DFT results

cobalt disilicide in Fm3̄m, V_Co–B complex by PBEsol on rescaled r2SCAN geometries (remark: not checked against measurements; the lowest interstitial has a host atom off its site, which may take a high barrier to reach; in the undisturbed crystal it would dissolve less, bind to vacancies much more strongly and perhaps move faster) → log10 of the vacancies per host atom needed to trap half of the B (100 °C) -17.9, log10 of the vacancies per host atom needed to trap half of the B (400 °C) -9.8, log10 of the vacancies per host atom needed to trap half of the B (800 °C) -6.0